DD-r2SCAN run on monoclinic hafnium oxide, point defect N_O, on the O site with 3 Hf neighbours at a mean 2.08 Å, net spin 0 μB at charge +3 and 1 μB at charge +2, in a metastable form at charge +3 (remark: one charge is never the lowest (negative U); a lower electronic state was found; the host also self-traps holes; such values missed their lab check) finished: Franck-Condon photoionization energy for hole release from charge +3 = 2.21 eV